Calculated properties

| Crystal | Case | Functional | Remark | Mean cation Bader charge in cation plane 13 [e] | Mean cation Bader charge in cation plane 14 [e] | Mean cation Bader charge in cation plane 15 [e] | Mean cation Bader charge in cation plane 16 [e] | Mean cation Bader charge in cation plane 17 [e] |
|---|---|---|---|---|---|---|---|---|
| a shorted capacitor of tetragonal (P4mm) PbTiO3 (001) between SrO-ended SrRuO3(001) electrodes | 17 cation planes thick, ending in TiO2, cubic perovskite SrRuO3 strained to fit the film, abrupt single-domain model, with Nb in place of all the outermost cations at its top interface, polarized away from the top interface, planes counted from the interface that the polarization points away from | r²SCAN+rVV10 | not checked against measurements | 2.28 | 1.43 | 2.28 | 1.42 | 2.26 |
| shorted capacitor of tetragonal (P4mm) PbTiO<sub>3</sub> (001) on SrO-ended SrRuO<sub>3</sub>(001) and under SrO-ended SrMoO<sub>3</sub>(001) | 17 cation planes thick, ending in TiO2, cubic perovskite SrRuO3 and cubic perovskite SrMoO3 strained to fit the film, abrupt single-domain model, polarized away from the top interface, planes counted from the interface that the polarization points away from | r²SCAN+rVV10 | not checked against measurements | 2.30 | 1.43 | 2.29 | 1.43 | 2.27 |